First-principles data

Selenium on the sulfur site in 1T-NbS2 (1 out of 18) was studied in HSE06+D3(BJ) (remark: doubtful: the cells may differ in a second way, such as a distortion that only some of them made, so their differences needn't come from the stated change), where its density of electronic states g(E) within roughly 0.4 eV on either side of the Fermi level equals 0.299 states/eV per atom.
triclinic Ta2V2C3 [#2] was studied in r2SCAN, where its density of electronic states g(E) within roughly 0.4 eV on either side of the Fermi level equals 0.474 states/eV per atom.
Within r²SCAN+rVV10, tellurium on the sulfur site in cubic CoSeS [#198] (1 out of 8) is found to have a density of electronic states g(E) within roughly 0.4 eV on either side of the Fermi level of 0.737 states/eV per atom.
VNi2Zn [P4/mmm] was studied in LDA, where its density of electronic states g(E) within roughly 0.4 eV on either side of the Fermi level equals 0.718 states/eV per atom.
Within LDA, antimony on the tin site (site 2 of 4) in hexagonal ZrMn6AlSn5 [#187] (with 20% antimony) is found to have a density of electronic states g(E) within roughly 0.4 eV on either side of the Fermi level of 0.582 states/eV per atom, a spin polarisation near the Fermi level of 0.30 %, a net spin magnetisation per cell of 13.06 μ_B and a largest single-site spin moment (m_max) of 2.440 μ_B.
Within r2SCAN, tetragonal IrRhIn2 [#123] is found to have a density of electronic states g(E) within roughly 0.4 eV on either side of the Fermi level of 0.410 states/eV per atom.
hexagonal Nb3S4 [#176] was studied in GFN1-xTB (tight binding), where its density of electronic states g(E) within roughly 0.4 eV on either side of the Fermi level equals 0.953 states/eV per atom.
tetragonal NbMoPt14 [#123] was studied in r²SCAN+SOC, where its density of electronic states g(E) within roughly 0.4 eV on either side of the Fermi level equals 0.873 states/eV per atom.
Within OFR2, SrHfZr2N4 [R3m] is found to have a density of electronic states g(E) within roughly 0.4 eV on either side of the Fermi level of 0.241 states/eV per atom.
Within PBEsol, a neutral Mg vacancy (14-fold site) in Mg6Ag5Sn [C2/m] (24-atom cell) is found to have a density of electronic states g(E) within roughly 0.4 eV on either side of the Fermi level of 0.310 states/eV per atom.
rhombohedral Y8NSe3S3 [#166] was studied in HSE06, where its density of electronic states g(E) within roughly 0.4 eV on either side of the Fermi level equals 0.294 states/eV per atom.
Zr substituting for Pd in delafossite PdCoO2 [R-3m] (1 in 7) was studied in r²SCAN+SOC, where its density of electronic states g(E) within roughly 0.4 eV on either side of the Fermi level equals 0.212 states/eV per atom.